According to HSE06, a neutral As antisite on the Au site (As_{Au}) in CaAuAs (P63mc) (24-site supercell) has a calculated occupied-unoccupied gap of 0.000 eV.
At the PBEsol level, a neutral As vacancy (site 2 of 2) in Ga2Al2As3Sb (Cmm2) (32-atom cell, from the pure elements) shows an E_form of 3.00 eV.
According to optB88-vdW, Mg4Au2Sn (R-3m) has a density of states N(E) averaged over approximately E_F ± 0.4 eV of 0.323 states/eV per atom.
At the PBEsol level, a neutral H interstitial in LuPb2SbO6 (C2/m) (30-atom cell) (remark: doubtful: the cell's symmetry or starting geometry may have kept it from a lower structure) shows a calculated width of the largest electronic gap close to E_F of 1.289 eV and a calculated occupied-unoccupied gap of 0.081 eV.
At the HSE06 level, ScNi2P2 (I4/mmm) shows a calculated VBM–CBM gap of 0.00 eV.
According to WC, the (100) surface of Ga2Al3P3Sb2 (Imm2) (8.1 Å film) (remark: doubtful: it includes the strain energy of another functional's geometry) has an E_surf of 0.73 J/m².
According to MACE-MPA-0 (machine-learned potential), MgLaAu2Zn2 (P-3m1) has a K_0 of 68 GPa.
At the SOGGA level, KHoS2 (R-3m) (remark: not the ground state) shows a net spin moment of 1.00 μ_B/atom.
According to r2SCAN, YCuSnS3 (Ama2) has a volume per atom of 22.0 Å³/atom.
At the HISS level, the Gd2Si2O7 (010) surface (P21/c) (11.0 Å thick film) shows a calculated VBM–CBM gap of 6.25 eV.
At the HISS level, Ag2BiSbSe4 (Imma) shows a calculated width of the largest electronic gap close to E_F of 0.875 eV and a calculated occupied-unoccupied gap of 0.875 eV.
At the DD-RSH-CAM level, a neutral S self-interstitial (S_{i}) in CuBiHfS4 (Imma) (28-site supercell) shows a calculated width of the largest electronic gap close to E_F of 1.330 eV and a calculated occupied-unoccupied gap of 1.330 eV.